wurtzite AlN(0001) film sandwiched between O-terminated RuO2(101) electrodes under short-circuit conditions, 8 cation planes thick, rutile RuO2 strained to fit the film, single domain, polarized from bottom to top, with one N vacancy in the outermost layer at the bottom interface, one per 50 Å², neutral cell
functional: r2SCAN+rVV10
remark: not checked against measurements; an electrode reconstructed; the defect may be spread over several sites
distance from the emptied site to the nearest Ru (after relaxation): 2.04 Å
distance from the emptied site to the nearest O (after relaxation): 2.14 Å
distance from the emptied site to the nearest N (after relaxation): 2.51 Å